DFT results

[EAM (force field)] Co4AlFe3 in Im-3m, No. 229: energy of mixing from CoFe and CoAl in the Pm-3m structure = -64.09 meV/atom